DFT results

| Crystal | Symmetry | Theory | Result |
|---|---|---|---|
| tetragonal Sr3AsBrCl2 | P4/mmm | r2SCAN+rVV10 | Vzz(As) -1.56 ×10²¹ V/m²; asymmetry parameter of the electric field gradient at As 0.00; unsigned quadrupole coupling constant (QCC) of As 11.7 MHz; highest ν_NQR(As) 5.87 MHz; Vzz(Br) -7.71 ×10²¹ V/m²; asymmetry parameter of the electric field gradient at Br 0.00 |
| Sr3Ag4In4 | Immm | r2SCAN meta-GGA | Vzz(In) -5.88 ×10²¹ V/m²; asymmetry parameter of the electric field gradient at In 0.80; unsigned quadrupole coupling constant (QCC) of In 110 MHz; highest ν_NQR(In) 17.3 MHz |
| trigonal Ta3NbC2As2 | P3m1 | r2SCAN meta-GGA | Vzz(Nb) 1.74 ×10²¹ V/m²; asymmetry parameter of the electric field gradient at Nb 0.00; unsigned quadrupole coupling constant (QCC) of Nb 13.5 MHz; highest ν_NQR(Nb) 2.24 MHz |
| DyMnGa | P-62m | r2SCAN meta-GGA | Vzz(Mn) 2.63 ×10²¹ V/m²; asymmetry parameter of the electric field gradient at Mn 0.46; unsigned quadrupole coupling constant (QCC) of Mn 21.0 MHz; highest ν_NQR(Mn) 6.06 MHz |
| SrYBS4 | P21/m | r2SCAN meta-GGA | Vzz(Sr) 2.84 ×10²¹ V/m²; asymmetry parameter of the electric field gradient at Sr 0.70; unsigned quadrupole coupling constant (QCC) of Sr 20.9 MHz; highest ν_NQR(Sr) 3.35 MHz; Vzz(Y) 6.09 ×10²¹ V/m²; asymmetry parameter of the electric field gradient at Y 0.98 |
| monoclinic RbAgBe2F6 | C2/c | r2SCAN meta-GGA | Vzz(Rb) 0.42 ×10²¹ V/m²; asymmetry parameter of the electric field gradient at Rb 0.19; unsigned quadrupole coupling constant (QCC) of Rb 1.34 MHz; highest ν_NQR(Rb) 0.675 MHz; Vzz(Ag) 6.82 ×10²¹ V/m²; asymmetry parameter of the electric field gradient at Ag 0.15 |
| trigonal LaScNi2Si2 | P-3m1 | r2SCAN meta-GGA | Vzz(Si) 3.06 ×10²¹ V/m²; asymmetry parameter of the electric field gradient at Si 0.00 |
| cubic Rb2NaCoH6 | Fm-3m | r2SCAN meta-GGA | Vzz(Rb) 0.00 ×10²¹ V/m²; Vzz(Na) 0.00 ×10²¹ V/m²; Vzz(Co) 0.00 ×10²¹ V/m²; Vzz(H) 1.00 ×10²¹ V/m²; asymmetry parameter of the electric field gradient at H 0.00; unsigned quadrupole coupling constant (QCC) of H 0.069 MHz |
| CsK2Cu2F7 | I4/mmm | r2SCAN+U | Vzz(Cs) 0.061 ×10²¹ V/m²; asymmetry parameter of the electric field gradient at Cs 0.00; unsigned quadrupole coupling constant (QCC) of Cs 0.0050 MHz; highest ν_NQR(Cs) 0.0011 MHz; Vzz(K) -0.93 ×10²¹ V/m²; asymmetry parameter of the electric field gradient at K 0.00 |
| triclinic C14H17F2NO4 | P-1 | r2SCAN+rVV10 | Vzz(N) -9.64 ×10²¹ V/m²; asymmetry parameter of the electric field gradient at N 0.04; unsigned quadrupole coupling constant (QCC) of N 4.77 MHz; highest ν_NQR(N) 3.62 MHz |
| tetragonal SrPd2SnSb | P4/nmm | r2SCAN meta-GGA | Vzz(Sr) 1.36 ×10²¹ V/m²; asymmetry parameter of the electric field gradient at Sr 0.00; unsigned quadrupole coupling constant (QCC) of Sr 10.0 MHz; highest ν_NQR(Sr) 1.67 MHz; Vzz(Sn) -12.0 ×10²¹ V/m²; asymmetry parameter of the electric field gradient at Sn 0.00 |
| Zr2NiSb | P21/m | r2SCAN meta-GGA | Vzz(Ni) -3.04 ×10²¹ V/m²; asymmetry parameter of the electric field gradient at Ni 0.04; unsigned quadrupole coupling constant (QCC) of Ni 11.9 MHz; highest ν_NQR(Ni) 5.96 MHz; Vzz(Sb) -2.28 ×10²¹ V/m²; asymmetry parameter of the electric field gradient at Sb 0.85 |
| orthorhombic RhIn2Sn | Cmcm | r2SCAN meta-GGA | Vzz(Rh) -2.53 ×10²¹ V/m²; asymmetry parameter of the electric field gradient at Rh 0.66; Vzz(In) -3.41 ×10²¹ V/m²; asymmetry parameter of the electric field gradient at In 0.19; unsigned quadrupole coupling constant (QCC) of In 63.6 MHz; highest ν_NQR(In) 10.6 MHz |
| RbHgTaBr6 | P-31c | r2SCAN+rVV10 | Vzz(Rb) 1.91 ×10²¹ V/m²; asymmetry parameter of the electric field gradient at Rb 0.00; unsigned quadrupole coupling constant (QCC) of Rb 6.15 MHz; highest ν_NQR(Rb) 3.08 MHz; Vzz(Ta) 2.40 ×10²¹ V/m²; asymmetry parameter of the electric field gradient at Ta 0.00 |
| tetragonal W3P | I-42m | r2SCAN meta-GGA | Vzz(P) 2.27 ×10²¹ V/m²; asymmetry parameter of the electric field gradient at P 0.62 |
| tetragonal Cu10Fe2Sb4S13 | I-42m | r2SCAN meta-GGA | Vzz(Fe) -3.58 ×10²¹ V/m²; asymmetry parameter of the electric field gradient at Fe 0.21; Vzz(Sb) -23.8 ×10²¹ V/m²; asymmetry parameter of the electric field gradient at Sb 0.35; unsigned quadrupole coupling constant (QCC) of Sb 313 MHz; highest ν_NQR(Sb) 91.8 MHz |
| monoclinic Ca2Ag4F9 | C2/c | r2SCAN meta-GGA | Vzz(Ca) -1.57 ×10²¹ V/m²; asymmetry parameter of the electric field gradient at Ca 0.73; unsigned quadrupole coupling constant (QCC) of Ca 1.55 MHz; highest ν_NQR(Ca) 0.314 MHz |
| orthorhombic HfIrGa | Pnma | r2SCAN meta-GGA | Vzz(Hf) 9.88 ×10²¹ V/m²; asymmetry parameter of the electric field gradient at Hf 0.26; unsigned quadrupole coupling constant (QCC) of Hf 805 MHz; highest ν_NQR(Hf) 171 MHz; Vzz(Ga) 5.38 ×10²¹ V/m²; asymmetry parameter of the electric field gradient at Ga 0.87 |
| cubic U3Ni3Sb4 | I-43d | r2SCAN meta-GGA | Vzz(Ni) -1.18 ×10²¹ V/m²; asymmetry parameter of the electric field gradient at Ni 0.25; unsigned quadrupole coupling constant (QCC) of Ni 4.62 MHz; highest ν_NQR(Ni) 2.33 MHz; Vzz(Sb) -13.6 ×10²¹ V/m²; asymmetry parameter of the electric field gradient at Sb 0.12 |
| orthorhombic BaYbCdSbP | Cmc21 | r2SCAN+rVV10 | Vzz(Sb) -17.4 ×10²¹ V/m²; asymmetry parameter of the electric field gradient at Sb 0.13; unsigned quadrupole coupling constant (QCC) of Sb 229 MHz; highest ν_NQR(Sb) 68.3 MHz; Vzz(P) 5.19 ×10²¹ V/m²; asymmetry parameter of the electric field gradient at P 0.17 |
| AuSb | P63/mmc | r2SCAN meta-GGA | Vzz(Sb) -1.01 ×10²¹ V/m²; asymmetry parameter of the electric field gradient at Sb 0.00; unsigned quadrupole coupling constant (QCC) of Sb 13.3 MHz; highest ν_NQR(Sb) 3.99 MHz |
| cubic BaSrHfNbO6 | F-43m | r2SCAN meta-GGA | Vzz(Ba) 0.00 ×10²¹ V/m²; Vzz(Sr) 0.00 ×10²¹ V/m²; Vzz(Hf) -0.04 ×10²¹ V/m²; Vzz(Nb) 0.00 ×10²¹ V/m²; Vzz(O) 0.82 ×10²¹ V/m²; asymmetry parameter of the electric field gradient at O 0.24 |
| tetragonal Ni7Sn2SiP2 | I4/mmm | r2SCAN meta-GGA | Vzz(Sn) 7.72 ×10²¹ V/m²; asymmetry parameter of the electric field gradient at Sn 0.00; Vzz(Si) -0.09 ×10²¹ V/m²; asymmetry parameter of the electric field gradient at Si 0.00; Vzz(P) -4.08 ×10²¹ V/m²; asymmetry parameter of the electric field gradient at P 0.00 |
| trigonal Ca2RhIn6 | P-3m1 | r2SCAN meta-GGA | Vzz(In) -7.28 ×10²¹ V/m²; asymmetry parameter of the electric field gradient at In 0.13; unsigned quadrupole coupling constant (QCC) of In 136 MHz; highest ν_NQR(In) 22.6 MHz |